We ran optB88-vdW on Cl substituting for Se (site 4 of 6) in Hf4SSe6Te [Pm] (1 in 12) (remark: doubtful: it includes the strain energy of another functional's geometry) and found that its substitution energy is -0.51 eV. When P substituting for Si in Ti<sub>2</sub>Pt<sub>2</sub>GeSi [R3m] (1 in 4) is calculated with PBEsol, the substitution energy is 0.94 eV.